formula  case  theory  remark  result
hexagonal BeO(11-20)/orthorhombic Ag2GeO3(011) heterostructure  -  r2SCAN+rVV10 with HSE06 band edges  -  valence band offset (BeO relative to Ag2GeO3) -1.38 eV; conduction band offset (BeO relative to Ag2GeO3) 6.97 eV
Pb deposited on a-SiO2  -  DFT (r2SCAN)  a learned potential made the glass  WF_eff 3.818 eV; vacuum work function of the electrode cleaved from the insulator 3.863 eV; ideal work of separation with unrelaxed surfaces 0.042 J/m²
Cl as an interstitial at the interface of NiSi(001) on Si(001)  1.12×10¹⁴ per cm²  DFT (r2SCAN)  another sort of site lies lower; the contact is strongly strained; an idealized interface; this method failed its lab check  energy change on moving from the main interface site to an interstitial site in the bulk of silicon 2.87 eV; ΔE (interface interstitial minus main interface site) 0.00 eV; ΔE vs. main interface site (Si site, atomic layer 1 of Si) 0.09 eV; energy of the interstitial configuration in the interior of the NiSi layer, measured from the primary interface site 4.86 eV; E_rel (Si site, NiSi interior, main interface site = 0) 2.99 eV
SrSnO3/SrZr0.5Sn0.5O3 on SrSnO3(001)  -  a dielectric-dependent hybrid with spin–orbit coupling  this method failed a lab check: barrier for electrons  conduction band offset (SrZr0.5Sn0.5O3 relative to SrSnO3) 2.484 eV
Ni(001) on HfSiO4(100) (zircon structure)  -  r2SCAN+rVV10  -  metal–substrate distance 1.65 Å
Ir3Si deposited on a-ZrO2  -  DFT (r2SCAN)  a learned potential made the glass; this method failed a lab check: effective work function on HfO₂  WF_eff 4.635 eV
GaAs/Si0.03125Ge0.96875 on GaAs(110)  -  HSE06 with spin–orbit coupling  this method failed a lab check: barrier for electrons  conduction band offset (Si0.03125Ge0.96875 relative to GaAs) -0.017 eV
hexagonal BaAg5(0001) deposited on tetragonal AlInP2(100) [zincblende (110)]  -  r2SCAN+rVV10  -  shortest nearest-neighbor distance across the interface 2.63 Å; interfacial dipole -1.83 eV
ZrSiO4(101) covered by Pt(001)  -  r2SCAN+rVV10 with HSE06 band edges  -  φ_Bn 3.55 eV
ZnPS3 on phosphorene  -  r2SCAN+rVV10 with HSE06 band edges  -  conduction band offset (ZnPS3 relative to phosphorene) 0.499 eV
Zr-terminated SrZrO3(101) covered by Ni(001)  -  r2SCAN+rVV10  -  metal–substrate distance 1.66 Å
Si2N2O(010) covered by Cr(110)  -  r2SCAN+rVV10 with HSE06 band edges  -  φ_Bn 3.70 eV
RuB2(110) covered by AgMg(110)  -  r2SCAN+rVV10  -  ideal work of separation 2.75 J/m²; W_adh (upper limit 2 × metal surface energy) 2.18 J/m²; contact angle θ 0 deg; metal–substrate distance 1.92 Å
crystalline NbRu on amorphous Al2O3  -  r2SCAN with HSE06 band edges  a learned potential made the glass; doubtful  φ_Bp 4.073 eV
delafossite PtCoO2(0001) deposited on orthorhombic Sb2S3(101)  -  r2SCAN+rVV10  -  shortest nearest-neighbor distance across the interface 2.24 Å; interfacial dipole -0.65 eV
rhombohedral LaSb5O12(10-14)/tetragonal InGaAs2(100) [zincblende (110)] heterostructure  -  r2SCAN+rVV10 with HSE06 band edges  -  valence band offset (LaSb5O12 relative to InGaAs2) -2.62 eV; conduction band offset (LaSb5O12 relative to InGaAs2) 1.53 eV
Na2O(111) covered by Rh(111)  -  r2SCAN+rVV10  this method failed a lab check: a work of adhesion's change between two substrates  ideal work of separation 0.73 J/m²; W_adh (upper limit 2 × metal surface energy) 0.73 J/m²; contact angle θ 137 deg
hexagonal Tm(0001) deposited on trigonal Pd3P2S8(0001)  -  r2SCAN+rVV10  -  shortest nearest-neighbor distance across the interface 2.59 Å; interfacial dipole -1.62 eV
Zn-for-Ga substitution at the TiN(111)/GaN(10-10) interface  3.03×10¹⁴ per cm²  hybrid DFT (HSE06)  a lone dopant may differ; an idealized interface; the same calculation in r2SCAN failed its lab check on Si and Ge  Schottky barrier height for electrons 1.66 eV; SBH for holes 1.54 eV
tetragonal Mo3B2(100)/hexagonal BN(0001) contact  -  r2SCAN+rVV10 with HSE06 band edges  this method failed a lab check: a barrier's change between two metals on one substrate  φ_Bn 2.09 eV; φ_Bp 3.43 eV
CaMoO4(112) covered by CuPd(110)  -  r2SCAN+rVV10 with HSE06 band edges  -  φ_Bn 1.08 eV
hexagonal Cr2AlC(0001) deposited on rhombohedral YOF(0001)  -  r2SCAN+rVV10  -  shortest nearest-neighbor distance across the interface 2.17 Å; interfacial dipole 1.65 eV
Ni3Sb deposited on a-Al2O3  -  DFT (r2SCAN)  a learned potential made the glass; this method failed a lab check: effective work function on HfO₂  WF_eff 4.348 eV
hexagonal Co(0001) deposited on β-Mo2N(001)  -  r2SCAN+rVV10  -  ideal work of separation 3.60 J/m²; shortest nearest-neighbor distance across the interface 2.18 Å; ΔΦ (Co relative to Mo2N) 1.23 eV